DFT results

We ran GFN1-xTB (tight binding) on PbSi5C6 (space group P3m1) and found that its V/N is 12 Å3/atom. We ran DFT-PBE on tetragonal Pd2Lu (space group I4/mmm) (at the lattice parameters of LuAg2) and found that its bulk resistivity × MFP, c direction is 11.32 10⁻¹⁶ Ω m².